Simulation summary

Crystal  Space group  Method  Seebeck coefficient S_a of the undoped material at 900 K [μV K⁻¹]  Seebeck coefficient along c at zero doping and T = 900 K [μV K⁻¹]
hexagonal SrNaAs  P-62m  r2SCAN + spin-orbit coupling  -751  -475